Computed values

wurtzite aluminum nitride in P6$_{3}$mc, molybdenum-on-aluminum substitution (MoAl), charge 0, spin 1/2, about Cs symmetry, nucleus: Al with 4 N at 1.88 to 1.89 Å, 3.13 Å from the atom with the most spin, mean of 2 alike / HSE06 hybrid DFT (remark: the ground state is unsure) / aluminum-27 nuclear quadrupole coupling eQV_zz/h -2.10 MHz / EFG asymmetry parameter η 0.34 / atomic spin population (Voronoi partitioning) 0.004 electrons / l = 0 projected spin population in the atom's PAW sphere 0.002 electrons / spin-up minus spin-down p occupation in the atom's PAW sphere 0.003 electrons / N$_{d}$↑ − N$_{d}$↓ in the atom's PAW sphere 0.001 electrons
θ-alumina in C2/m, complex of a hafnium-on-aluminum substitution and an aluminum-site vacancy (HfAl–VAl), charge 0, spin 1, on the Al site with 4 O at a mean 1.77 Å and the Al site with 4 O at a mean 1.77 Å, about Cs symmetry, nucleus: Al with 4 O at 1.75 to 1.79 Å, 3.17 Å from the atom with the most spin, mean of 2 alike / HSE06 hybrid DFT (remark: the ground state is unsure) / aluminum-27 nuclear quadrupole coupling eQV_zz/h 4.74 MHz / EFG asymmetry parameter η 0.65 / atomic spin population (Voronoi partitioning) -0.001 electrons / spin-up minus spin-down p occupation in the atom's PAW sphere -0.001 electrons